Simulation summary

Li<sub>2</sub>RhIn in F-43m, cubic by DFT (PBEsol) -> density 6.379 g/cc, ⟨d<sub>NN</sub>⟩ 2.695 Å, lattice parameter along the a axis 6.224 Å, avg. NN distance at the Rh site (8 neighbors) 2.695 Å